Calculated properties

Crystal  Case  Functional  Remark  Result
a-Si3N4 with 4.3 NH2/nm² and 4.3 NH/nm²  reaction C4H7O2* + H2 → nPrCOOH + H* at a full inhibitor layer of butanoic acid (bound by nPrCOOH + NH2* → C4H7O2* + NH3; 4.3 per nm²), 1.16 nm² supercell  ωB97M-V//r²SCAN+rVV10  r2SCAN+rVV10 missed its lab check on layers' densities and losses; its edge-sharing tetrahedra may be unusually reactive; one patch of a glass that a learned potential made; the slab has a lower form  activation barrier (from the adsorbed state) 2.14 eV; transition-state energy (relative to the separated reactants) 2.04 eV; reaction energy (from the separated reactants to the adsorbed products) 0.51 eV; reaction energy (from the separated reactants to the separated products) 1.34 eV; desorption energy of the gaseous product 0.83 eV
Ag + Ag system (two neutral atoms in free space)  lowest potential curve found, separated-atom asymptote set to zero  scalar-relativistic ωB97M-V  not checked against measurements  interaction energy (1.4 Å apart) 44.77 eV; interaction energy (1.5 Å apart) 28.74 eV; interaction energy (1.6 Å apart) 18.00 eV; interaction energy (1.8 Å apart) 6.225 eV; interaction energy (2 Å apart) 1.206 eV; interaction energy (2.2 Å apart) -0.833 eV